Simulation summary

Si(100)-(2×1), with one F on each dimer atom, one impact of a neutral 25 eV Ar atom, incident along the normal, aimed at a point 0.1 Å from the highest atom, which is F, on a line that passes 0.11 Å from F 1.5 Å above the top and 0.60 Å from Si at the top, slab at 0 K, depths below the host's highest atom, negative above it by r²SCAN molecular dynamics (remark: one trajectory, not a mean) → depth of the projectile (at 1.2 fs) -4.74 Å, depth of the projectile (at 7.1 fs) -4.09 Å, depth of the projectile (at 13.1 fs) -3.44 Å, depth of the projectile (at 19.9 fs) -2.81 Å, depth of the projectile (at 21.6 fs) -2.70 Å, depth of the projectile (at 47 fs) -2.23 Å
clean W(100) surface, one impact of a neutral 8 eV He atom, incident along the normal, on a line that passes 1.18 Å from W at the top and 1.79 Å from W at the top, slab at 0 K, depths below the host's highest atom, negative above it by r²SCAN molecular dynamics (remark: one trajectory, not a mean) → depth of the projectile (at 25.3 fs) -0.33 Å, depth of the projectile (at 33.9 fs) -0.81 Å, depth of the projectile (at 38.1 fs) -1.39 Å, depth of the projectile (at 41.7 fs) -2.02 Å, depth of the projectile (at 48.7 fs) -3.26 Å
fluorinated m-HfO2(-111) slab with F coverage of 18.3 nm⁻², one impact of a neutral 35 eV Ar atom, incident along the normal, on a line that passes 1.14 Å from F 1.0 Å above the top and 1.30 Å from Hf 0.5 Å below the top, slab at 0 K, depths below the host's highest atom, negative above it by r²SCAN molecular dynamics (remark: one trajectory, not a mean) → depth of the projectile (at 29 fs) -0.83 Å, depth of the projectile (at 39.8 fs) -0.26 Å, depth of the projectile (at 78.3 fs) -0.39 Å, depth of the projectile (at 107.6 fs) -1.56 Å, depth of the projectile (at 121.3 fs) -2.19 Å, depth of the projectile (at 148.2 fs) -3.45 Å
clean Pt(111) surface, one impact of a neutral 6.8 eV Xe atom, incident at 30° from the normal, on a line that passes 0.61 Å from Pt at the top and 0.42 Å from Pt 2.3 Å below the top, slab at 0 K, depths below the host's highest atom, negative above it by r²SCAN molecular dynamics (remark: one trajectory, not a mean) → depth of the projectile (at 1.3 fs) -4.36 Å, depth of the projectile (at 24 fs) -3.74 Å, depth of the projectile (at 44.4 fs) -3.17 Å, depth of the projectile (at 65 fs) -2.61 Å, depth of the projectile (at 86.6 fs) -2.06 Å, depth of the projectile (at 113.2 fs) -1.62 Å
(0001) graphite surface, one impact of a neutral 42 eV Ar atom, incident along the normal, aimed at a point 0.1 Å from the highest C atom, on a line that passes 0.10 Å from C at the top and 1.36 Å from C at the top, slab at 0 K, depths below the host's highest atom, negative above it by r²SCAN molecular dynamics (remark: one trajectory, not a mean) → depth of the projectile (at 59 fs) -0.35 Å, depth of the projectile (at 74.6 fs) -1.00 Å, depth of the projectile (at 84.2 fs) -1.62 Å, depth of the projectile (at 94.1 fs) -2.27 Å
Mo(110), with half a layer of O in threefold hollows (2×1), one impact of a neutral 25 eV Ar atom, incident along the normal, on a line that passes 0.72 Å from O 1.1 Å above the top and 0.97 Å from Mo 0.1 Å below the top, slab at 0 K, depths below the host's highest atom, negative above it by r²SCAN molecular dynamics (remark: one trajectory, not a mean) → depth of the projectile (at 46.3 fs) -1.61 Å, depth of the projectile (at 60.9 fs) -2.12 Å, depth of the projectile (at 74.8 fs) -2.66 Å, depth of the projectile (at 88.6 fs) -3.22 Å, depth of the projectile (at 102.4 fs) -3.77 Å
non-crystalline SiO2 having 1.4 free OH groups per nm² of surface, one impact of a neutral 50 eV Ar atom, incident at 75° from the normal, on a line that passes 1.57 Å from O 0.6 Å below the top and 1.87 Å from O 0.4 Å below the top, slab at 0 K, depths below the host's highest atom, negative above it by r²SCAN molecular dynamics (remark: one trajectory, not a mean; a learned potential made the glass) → depth of the projectile (at 23.7 fs) -0.89 Å, depth of the projectile (at 26.4 fs) -0.85 Å, depth of the projectile (at 40.4 fs) -0.93 Å, depth of the projectile (at 54.6 fs) -1.40 Å, depth of the projectile (at 64 fs) -1.78 Å, depth of the projectile (at 78.1 fs) -2.39 Å